Simulation summary

Compound; Case; Theory; Result
Ga0.75Sc0.25N (wurtzite), Al content 50% of cation sites; stress-free, one quasi-random Al24Sc12Ga12N48 cell; r2SCAN+rVV10; "average Born dynamical charge of Al transverse to the c axis 2.63 e; mean Z*_zz of Al (z ∥ c) 2.75 e; average Born dynamical charge of Ga transverse to the c axis 2.63 e; mean Z*_zz of Ga (z ∥ c) 2.74 e; average Born dynamical charge of Sc transverse to the c axis 2.99 e; mean Z*_zz of Sc (z ∥ c) 3.28 e"
β-Si3N4(0001) with 6.0 NH2 and 6.0 NH per nm²; "etch step (*N)2(*NH)Hf(NH2) + HF(g) + H2O(g) → (*N)2(*NH)HfF + H2O(g) + NH3(g) (HF replacing NH2, with H2O as the proton's relay; Hf in place of the reacting Si atom; the site also has a dative bond to *NH), 1.50 nm² cell"; HSE06-D3(BJ)//r2SCAN+rVV10; "calculated HOMO–LUMO gap of the thin slab before the step, including surface states 4.13 eV; highest occupied orbital energy of the initial slab on the absolute vacuum scale -4.86 eV; lowest unoccupied orbital energy of the initial slab on the absolute vacuum scale -0.73 eV; calculated post-step slab gap (thin slab, incl. surface states, free of gaseous products) 4.33 eV; position of the slab's highest occupied electronic level after the step and loss of any gaseous product (vacuum level set to zero) -5.13 eV; lowest unoccupied energy level of the slab relative to vacuum after the reaction step and removal of any gaseous product -0.80 eV"